Calculated properties

Crystal, Case, Theory, Remark, Segregation energy from an interstitial site in bulk WSi2 (negative if bound) (most stable site) [eV]
interstitial boron at the (114)/[1-10] symmetric tilt boundary in WSi2 (C11b structure), 1 solute atom per 0.82 nm², DFT (PBEsol), not checked against measurements, -1.87